Computed values

compound  system  functional  remark  result
O vacancy in amorphous In–Ga–Zn–O with a cation ratio In:Ga:Zn of 3:1:2  averaged over O sites with 2 In + 1 Ga neighbours  DFT (r2SCAN)  a learned potential made the glass; not checked against measurements  energy relative to the average O site, charge +2 0.16 eV
an O vacancy in amorphous In-Ga-Zn oxide (In:Ga:Zn = 1:2:1)  mean over O sites bonded to 3 In + 1 Zn  DFT (r2SCAN)  a learned potential made the glass; not checked against measurements  energy relative to the average O site, charge +2 -0.10 eV
interstitial H in amorphous In-Ga-Zn oxide (In:Ga:Zn = 1:3:6)  mean over O sites bonded to 2 In + 2 Zn  DFT (r2SCAN)  a learned potential made the glass; not checked against measurements  energy relative to the average O site, charge +1 -0.02 eV
an O vacancy in amorphous Ga-Zn oxide (Ga:Zn = 1:1)  mean over O sites bonded to 3 Ga  DFT (r2SCAN)  a learned potential made the glass; not checked against measurements  energy relative to the average O site, charge +2 0.23 eV